When GaB$_3$As$_3$Sb (Cm) is calculated with DFT (LDA) (remark: doubtful: it includes the strain energy of another functional's geometry), the energy of formation is 0.2 eV per atom.